According to DFT-r2SCAN, HfMnP (No. 62) has a density ρ of 10.23 g/cm³, a formation energy with respect to competing phases of -86 meV per atom, a cohesive energy of the solid of 5.37 eV atom⁻¹ and a N(EF) of 0.21 per eV per atom. According to DFT-r2SCAN, BaAu2SnS4 (Pban) has a density ρ of 5.90 g/cm³, a formation energy with respect to competing phases of 33 meV per atom and a cohesive energy of the solid of 3.86 eV atom⁻¹. Experiment gives BaAu2SnS4 (orthorhombic, C2221) a density of 6.34 g/cm³ (calculated from lattice parameters). At the DFT-r2SCAN level, HfO2 (hafnium oxide) (No. 60) (no spin) shows a density ρ of 9.51 g/cm³ and a cohesive energy of the solid of 7.79 eV atom⁻¹. Measurements on HfO2 (phase not stated) find a density of 10.01 g/cm³ and a cohesive energy of 7.815 eV per atom (heats of formation). At the DFT-r2SCAN level, Sc2ZrAl (No. 123) shows a density ρ of 4.05 g/cm³, a formation energy with respect to competing phases of 47 meV per atom, a cohesive energy of the solid of 4.59 eV atom⁻¹ and a N(EF) of 0.93 per eV per atom. According to r2SCAN+U, CrSi2O5 (No. 12) has a density ρ of 2.77 g/cm³ and a formation energy with respect to competing phases of 101 meV per atom. According to DFT-r2SCAN, CuZnAuS2 (R3m) has a density ρ of 6.52 g/cm³, a formation energy with respect to competing phases of 106 meV per atom and a cohesive energy of the solid of 3.34 eV atom⁻¹. According to DFT-r2SCAN, CaMgFeTe3 (No. 1) has a density ρ of 4.73 g/cm³, a formation energy with respect to competing phases of 80 meV per atom and a cohesive energy of the solid of 3.50 eV atom⁻¹. At the DFT-r2SCAN level, AlBO3 (aluminum orthoborate) (No. 15) shows a density ρ of 3.55 g/cm³, a formation energy with respect to competing phases of 54 meV per atom and a cohesive energy of the solid of 6.56 eV atom⁻¹. According to r2SCAN+U, CsCoO2 (No. 15) has a density ρ of 4.87 g/cm³ and a formation energy with respect to competing phases of 53 meV per atom. At the r2SCAN+rVV10 level, Ge3As4 (No. 215) shows a density ρ of 5.33 g/cm³, a formation energy with respect to competing phases of 47 meV per atom and a cohesive energy of the solid of 3.50 eV atom⁻¹. At the r2SCAN+rVV10 level, Mo2Se5 (No. 12) shows a density ρ of 6.26 g/cm³, a formation energy with respect to competing phases of 81 meV per atom, a cohesive energy of the solid of 4.21 eV atom⁻¹ and a N(EF) of 0.11 per eV per atom. At the r2SCAN+U level, Ti5O8 (No. 146) shows a density ρ of 4.19 g/cm³ and a formation energy with respect to competing phases of 28 meV per atom. At the r2SCAN+rVV10 level, NiScSe (No. 139) shows a density ρ of 5.15 g/cm³, a formation energy with respect to competing phases of 262 meV per atom and a cohesive energy of the solid of 4.97 eV atom⁻¹. At the DFT-r2SCAN level, Mo5N4 (No. 25) shows a density ρ of 9.20 g/cm³, a cohesive energy of the solid of 5.70 eV atom⁻¹ and a N(EF) of 0.45 per eV per atom. At the DFT-r2SCAN level, Mg3VO4 (No. 65) shows a density ρ of 4.13 g/cm³, a formation energy with respect to competing phases of 14 meV per atom and a cohesive energy of the solid of 5.43 eV atom⁻¹. According to DFT-r2SCAN, Zr2Mn3Ni (No. 194) has a density ρ of 6.96 g/cm³, a formation energy with respect to competing phases of 7 meV per atom, a cohesive energy of the solid of 4.53 eV atom⁻¹ and a N(EF) of 0.79 per eV per atom. According to r2SCAN+rVV10, ScIn3S6 (P-4m2) has a density ρ of 4.14 g/cm³, a formation energy with respect to competing phases of 12 meV per atom and a cohesive energy of the solid of 4.18 eV atom⁻¹. According to DFT-r2SCAN, CsFeSiO4 (No. 26) has a density ρ of 3.90 g/cm³ and a cohesive energy of the solid of 5.41 eV atom⁻¹. According to r2SCAN+rVV10, Cu2SnPS4F (P21/c) has a density ρ of 4.21 g/cm³, a formation energy with respect to competing phases of 47 meV per atom and a cohesive energy of the solid of 3.86 eV atom⁻¹. According to DFT-r2SCAN, SrCoMoN3 (P-1) has a density ρ of 5.48 g/cm³, a formation energy with respect to competing phases of 119 meV per atom and a cohesive energy of the solid of 4.97 eV atom⁻¹. At the DFT-r2SCAN level, LaI2 (lanthanum diiodide) (No. 139) shows a density ρ of 5.68 g/cm³, a formation energy with respect to competing phases of 33 meV per atom, a cohesive energy of the solid of 3.78 eV atom⁻¹ and a N(EF) of 0.38 per eV per atom. At the r2SCAN+rVV10 level, Pb5O4 (No. 216) shows a density ρ of 7.38 g/cm³, a formation energy with respect to competing phases of 328 meV per atom, a cohesive energy of the solid of 3.79 eV atom⁻¹ and a N(EF) of 0.43 per eV per atom. According to r2SCAN+U, ZrV2O6 (No. 60) has a density ρ of 5.19 g/cm³ and a formation energy with respect to competing phases of 9 meV per atom. At the DFT-r2SCAN level, Ti2MoMn2AlC4 (No. 187) shows a density ρ of 5.87 g/cm³, a formation energy with respect to competing phases of 37 meV per atom, a cohesive energy of the solid of 6.05 eV atom⁻¹ and a N(EF) of 0.38 per eV per atom.